Computed values

We ran harmonic transition-state theory on r2SCAN+rVV10//rev-vdW-DF2 on the elementary step *Al(CH3)3 + *MoO2Cl2 → *Al(CH3)3Cl + *MoO2Cl on the Mo(110) surface (remark: the same calculation in rev-vdW-DF2 missed its lab check on barriers; only an estimate, as no saddle converged) and found that its log10 of the forward rate constant in site⁻¹ s⁻¹ at 200 °C and unit coverages is 2.9, its log10 of the forward rate constant in site⁻¹ s⁻¹ at 300 °C and unit coverages is 4.7 and its log10 of the forward rate constant in site⁻¹ s⁻¹ at 400 °C and unit coverages is 5.9. We ran harmonic transition-state theory on rev-vdW-DF2 on the reaction CCHO* → CCO* + H* on Ru(10-11) (remark: this method missed its lab check on barriers) and found that its log10(k_1/s⁻¹), forward step, T = 200 °C is 8.5, its log10(k_1/s⁻¹), forward step, T = 300 °C is 9.5, its log10(k_1/s⁻¹), forward step, T = 400 °C is 10.2 and its base-10 logarithm of the per-site reverse rate constant in s⁻¹ at 300 °C and unit coverages is 4.7.